DFT results

PtZn3(001) surface in Pmmn, #59; r2SCAN; surface formation energy 1.01 J/m2